We ran RPBE on a nitrogen–vacancy defect pair (N_i–V_Al) in Al8Mo3 (C2/m, no. 12) (Al vacancy at the 4i site, nearest neighbor Mo at 2.55 Å, β = 101°) (remark: not checked against measurements) and found that its formation energy relative to the most stable N site in the extreme Al-rich limit, where a native defect has zero formation energy is 1.57 eV, its formation energy relative to the most stable N site in the extreme Mo-rich limit, where a native defect has zero formation energy is 0.44 eV and its formation energy relative to the most stable N site, at the midpoint of the chemical potential range is 0.89 eV.
We ran DFT (r2SCAN) on a nitrogen–vacancy defect pair (N_i–V_Al) in titanium trialuminide (Al3Ti) (I4/mmm, no. 139) (D022-type structure, Al vacancy at 4d) (remark: not checked against measurements) and found that its formation energy relative to the most stable N site in the extreme Al-rich limit, where a native defect has zero formation energy is 1.97 eV, its formation energy relative to the most stable N site in the extreme Ti-rich limit, where a native defect has zero formation energy is 1.31 eV and its formation energy relative to the most stable N site, at the midpoint of the chemical potential range is 1.64 eV.